First-principles data

When Ru6La2BaSb6 in #69 is calculated with r²SCAN, the average distance between La and its 16 nearest neighbours is 3.551 Å.